Calculated properties

[r2SCAN+SOC] cubic NiPd [#221]: net magnetic moment μ = 0.56 Bohr magnetons per atom
[AM05] FeIr3 [P4/mmm], +1.2% biaxial strain in the (110) plane: net magnetic moment μ = 0.00 Bohr magnetons per atom
[LDA+U] orthorhombic Fe2Sr3O5 [#71]: net magnetic moment μ = 0.80 Bohr magnetons per atom
[DFT-LDA] CrTiHfN3 [Imm2]: net magnetic moment μ = 0.33 Bohr magnetons per atom
[AK13] orthorhombic MnCdS2 [#25] (remark: not the ground state): net magnetic moment μ = 1.25 Bohr magnetons per atom
[HSEsol] rhombohedral ZnCo2Ba2 [#166]: net magnetic moment μ = 0.77 Bohr magnetons per atom
[optB88-vdW] tetragonal CoMo [#123], in the MoIr lattice: net magnetic moment μ = 0.00 Bohr magnetons per atom
[HSE06 hybrid DFT] monoclinic Co3AlCa4O10 [#8]: net magnetic moment μ = 0.44 Bohr magnetons per atom
[DFT-LDA] tetragonal Mn3Al2Hf [#123], [100], [001] shear strain component = +5.4%: net magnetic moment μ = 0.89 Bohr magnetons per atom
[DFT-LDA] CoNiCu2 [I-4m2]: net magnetic moment μ = 0.54 Bohr magnetons per atom
[LDA+SOC] Zr2VN3 [C2/m]: net magnetic moment μ = 0.05 Bohr magnetons per atom
[DFT (PBEsol)] tetragonal SnInMn [#107]: net magnetic moment μ = 1.15 Bohr magnetons per atom
[DFT-LDA] L12 PtFe3 [#221], biaxially strained by -1.2% in the (110) plane: net magnetic moment μ = 2.04 Bohr magnetons per atom [measured: unstrained PtFe3 (Cu3Au type, Pm-3m): saturation moment per atom 2.24 μB (0 K, ordered state)]
[PBEsol+SOC] monoclinic NiCuBa2O4 [#12], biaxially strained by -2% in the (001) plane: net magnetic moment μ = 0.12 Bohr magnetons per atom
[DFT (PBEsol)] orthorhombic Co5AlTa2 [#21], under uniaxial strain of +2.4% in the [100] direction: net magnetic moment μ = 0.22 Bohr magnetons per atom
[DFT (PBEsol)] orthorhombic Ga2InFe6Ti3 [#71]: net magnetic moment μ = 0.22 Bohr magnetons per atom
[DFT (PBEsol)] rhombohedral NiFe2Mn [#166] (remark: doubtful): net magnetic moment μ = 0.62 Bohr magnetons per atom
[PBEsol+U] tetragonal Gd5AsSb4 [#139], in the Y5AsSb4 lattice: net magnetic moment μ = 3.51 Bohr magnetons per atom
[DFT (PBEsol)] tetragonal FeO2 [#102], under uniaxial strain of +0.8% in the [100] direction: net magnetic moment μ = 0.00 Bohr magnetons per atom
[HSE06 hybrid DFT] trigonal RuPbTeO6 [#149], biaxially strained by -2% in the (0001) plane: net magnetic moment μ = 0.22 Bohr magnetons per atom
[PBEsol+SOC] MgFeNi2C [P4/mmm], -1% uniaxial strain along [100]: net magnetic moment μ = 0.02 Bohr magnetons per atom
[r2SCAN meta-GGA] orthorhombic NiCuPt10 [#44]: net magnetic moment μ = 0.37 Bohr magnetons per atom
[SCAN] tetragonal NiFe2W [#123]: net magnetic moment μ = 0.50 Bohr magnetons per atom
[DFT-LDA] orthorhombic V2Rb2Br5Cl [#38] (remark: not the ground state): net magnetic moment μ = 0.60 Bohr magnetons per atom
[revTPSS] cubic PbNi3 [#221], in the Pt3Pb lattice: net magnetic moment μ = 0.04 Bohr magnetons per atom
[r2SCAN+rVV10] 2H-VSe2: net magnetic moment μ = 0.33 Bohr magnetons per atom
[r2SCAN meta-GGA] cubic FeLaF6 [#225], +1.6% biaxial (110) strain at constant perpendicular cell length: net magnetic moment μ = 0.62 Bohr magnetons per atom
[r2SCAN+rVV10] trigonal VInCaF6 [#149], under uniaxial strain of -1.5% in the [0001] direction: net magnetic moment μ = 0.22 Bohr magnetons per atom
[HISS] tetragonal Co2TaMg [#123], biaxially strained by -0.8% in the (001) plane: net magnetic moment μ = 0.56 Bohr magnetons per atom
[mBEEF] cubic Cu4PdEr [#216]: net magnetic moment μ = 0.44 Bohr magnetons per atom
[r2SCAN meta-GGA] tetragonal CoFe2Mn [#139] (remark: doubtful: it relaxed to a cell whose proportions differ from the given one's by over 8%): net magnetic moment μ = 2.70 Bohr magnetons per atom
[DFT-LDA] cubic MgAu2Ce [#225]: net magnetic moment μ = 0.12 Bohr magnetons per atom